Calculated properties

compound  space group  system  theory  harmonic mean of the directional hole effective masses [m₀]  E_strain [meV/atom]  half-trace of the in-plane stress tensor (compression negative) [GPa]
ordered GeS0.5Te0.5  Cm  -3% biaxial strain parallel to (100), zero out-of-plane strain  DFT-PBE  0.259  16.86  -3.822